First-principles data

| crystal | symmetry | system | functional | remark | surface energy [J/m^2] |
|---|---|---|---|---|---|
| TiPtAu | P4/nmm | (001) face, film 8.5 angstroms in thickness | r²SCAN | - | 1.8 |
| Pd6NiIn5 | Immm | (001) surface, 12.9 Å film | PBEsol | - | 0.9 |
| Ba2InO3F | P4/nmm | (100) face, film 8.3 angstroms in thickness | PBEsol | - | 0.7 |
| La2Al2Ge | Cmcm | (100) face, film 4.1 angstroms in thickness | PBEsol | doubtful: the cells may differ in a second way, such as a distortion that only some of them made, so their differences needn't come from the stated change | 1.1 |
| In2TeS4 | I4/m | (100) face, film 7.3 angstroms in thickness | WC | doubtful: it includes the strain energy of another functional's geometry | 0.3 |
| LaAsP | P2_1/c | (010) face, film 13.4 angstroms in thickness | HSEsol+SOC | doubtful: it includes the strain energy of another functional's geometry | 0.9 |
| Ca5Ag4Zn | P4/mmm | (101) face, film 3.6 angstroms in thickness | HSEsol | doubtful: it includes the strain energy of another functional's geometry | 0.8 |
| HfNb2Sn | P2_1/m | (010) face, film 5.4 angstroms in thickness | PET-OMAD-S (machine-learned potential) | doubtful | 2.0 |